Computed values

We ran PET-MAD-S 1.6 (machine-learned potential) on the (010) surface of Pd5Sn (C2/m) (8.0 Å film) and found that its surface energy γ is 1.55 J/m2.
When Cd4HgSeTe4 (I-4) is calculated with r²SCAN, the a is 10.23 Å and the lattice parameter c is 6.475 Å.
When hexagonal NbInS2(11-20) (P-6m2, hexagonal) (slab thickness = 8.2 Å) is calculated with HSE12s (remark: doubtful: it includes the strain energy of another functional's geometry), the surface energy γ is 1.22 J/m2.
When a B atom occupying a C lattice site (next to 3 Hf, 2 Nb and 1 Ta) in triclinic Hf3Ta2NbC6 (P-1, triclinic) (1 out of 12) is calculated with PBEsol, the ΔE_sub is 0.52 eV.
When tetragonal K2PtH4(100) (P42/mnm, tetragonal) (slab thickness = 13.9 Å) is calculated with LDA, the E_vac − E_CBM is 2.14 eV.
We ran PBEsol on a Pb atom occupying a Ga lattice site in tetragonal ordered LiIn0.5Ga0.5S2 (I-4, tetragonal) (1 out of 4) (remark: doubtful) and found that its net spin magnetization integrated over the cell is 0.109 μ_B and its largest local spin magnetic moment μ_spin is 0.016 μ_B.
We ran OFR2 on a Ga atom occupying a Pt lattice site in hexagonal BaPtCu (P-6m2, hexagonal) (1 out of 8) (remark: doubtful: it includes the strain energy of another functional's geometry) and found that its ΔE_sub is 0.64 eV.
When Y2ScTe2 (P4/mbm) is calculated with r2SCAN+SOC, the electronic density of states near the Fermi level (within about 0.2 eV) is 0.812 states/eV per atom.
We ran r²SCAN on tetragonal ordered Sr0.5Ca1.5CuSb (P-4m2, tetragonal) and found that its calculated band gap is 0.21 eV.
We ran SG4 on a neutral Se-on-Te antisite (site 3 of 7) in triclinic ordered Sn0.5Ge0.5Se0.125Te0.875 (P1, triclinic) (32-site supercell, all Δμ = 0 relative to the elemental phases) (remark: doubtful: it includes the strain energy of another functional's geometry) and found that its formation enthalpy is -0.04 eV.
We ran PBEsol on a P atom occupying a Sb lattice site (next to 2 Y and 4 Zr) in tetragonal Y2ZrSb3 (I4/mmm, tetragonal) (1 out of 15) and found that its ΔE_sub is -1.26 eV.
We ran RS-DDH on a S atom occupying a Cl lattice site in monoclinic ZnN4H8Cl2 (C2/m, monoclinic) (1 out of 6) and found that its calculated electronic gap between occupied and empty levels is 3.454 eV, its net spin magnetization integrated over the cell is 1 μ_B and its largest local spin magnetic moment μ_spin is 0.668 μ_B.
When Nb5Ge (Cmmm) is calculated with OFR2 (remark: doubtful: it includes the strain energy of another functional's geometry), the E_form is -0.17 eV/atom.
When orthorhombic Ta5Pt3 (Cmmm, orthorhombic) is calculated with r²SCAN, the a is 7.715 Å, the b-axis length is 8.429 Å, the lattice parameter c is 4.132 Å, the density is 18.42 g cm⁻³, the average nearest-neighbour interatomic distance is 2.795 Å and the avg. distance from Ta to its 12 NNs is 2.886 Å.
When As substituting for Sb (next to 1 Co, 1 Rh and 2 Sb) in RhCo3Sb12 (R-3) (1 in 24) is calculated with GAM, the ΔE_sub is 0.13 eV.
When monoclinic AlGe13C2 (Cm, monoclinic) (dopants close together) is calculated with PET-MAD-S 1.6 (machine-learned potential), the pair interaction energy (negative = attractive) is 1.059 eV.
We ran AM05 on a Sb atom occupying a Ta lattice site in tetragonal TaPd (P4/nmm, tetragonal) (1 out of 16) (remark: doubtful: it includes the strain energy of another functional's geometry) and found that its ΔE_sub is 0.06 eV.
When the (10-11) surface of Rb2Sb2Al2O7 (P-3m1) (12.7 Å film) is calculated with PBEsol, the surface energy γ is 0.83 J/m2.
We ran LDA on a (101)-oriented film of CaCoSb2 (approximately 8 Å thick, indexed in the unit cell of the ordered structure) and found that its calculated band gap is 0.00 eV.
When the (110) surface of VCo8 (I4/mmm) (20.9 Å film) is calculated with MACE-MPA-0 (machine-learned potential), the surface energy γ is 2.69 J/m2.
When tetragonal Ag4Cu(110) (P4/mmm, tetragonal) (slab thickness = 6.1 Å) is calculated with EAM (force field), the surface energy γ is 0.97 J/m2.
When tetragonal ordered Fe2Ga0.5Al2.5(110) (P4/mmm, tetragonal) (slab thickness = 8.2 Å) is calculated with HSE12 (remark: doubtful), the E_vac − EF is 4.30 eV.
When orthorhombic TiVGe(001) (Pnma, orthorhombic) (slab thickness = 12.0 Å) is calculated with r²SCAN, the average nearest-neighbour interatomic distance is 2.532 Å, the height difference between the highest and lowest nuclei in the film is 10.42 Å and the shortest interatomic contact is 2.495 Å.
We ran r²SCAN on Ca3Ga2Ge4 (C2/m) and found that its electronic density of states near the Fermi level (within about 0.4 eV) is 0.155 states/eV per atom.
We ran r²SCAN on tetragonal Ba2CuZnO4 (P4/mmm, tetragonal) and found that its electronic density of states near the Fermi level (within about 0.4 eV) is 0.095 states/eV per atom.
When tetragonal Mo3Ge2Si4 (I4/mmm, tetragonal) is calculated with r²SCAN, the E_form is -0.33 eV/atom.
We ran GFN1-xTB (tight binding) on monoclinic ordered In0.5Ga0.5P (Cm, monoclinic) and found that its volume is 24.1 Å^3/atom.
When neutral interstitial Se in tetragonal CaCu2Sb2O4Se2 (I4/mmm, tetragonal) (44-site supercell, all Δμ = 0 relative to the elemental phases) is calculated with N12 (remark: doubtful: it includes the strain energy of another functional's geometry), the formation enthalpy is 1.08 eV.
When a neutral missing Nb atom (site 2 of 2) in α-niobium(IV) oxide (supercell of 48 atoms) is calculated with LDA, the calculated electronic gap between occupied and empty levels is 0.000 eV.
When orthorhombic BaSrSi(100) (Pnma, orthorhombic) (slab thickness = 8.4 Å) is calculated with r2SCAN+SOC, the E_vac − E_CBM is 1.62 eV.
We ran PBEsol on a neutral Sb vacancy in Y5Ir2Sb (Fmmm) (32-atom cell) and found that its electronic density of states near the Fermi level (within about 0.4 eV) is 0.876 states/eV per atom.
We ran r2SCAN+D3(BJ)-ATM on a neutral Bi-on-Cd antisite (site 2 of 2) in triclinic CdBiSb (P1, triclinic) (supercell of 36 atoms) and found that its electronic density of states near the Fermi level (within about 0.4 eV) is 0.395 states/eV per atom.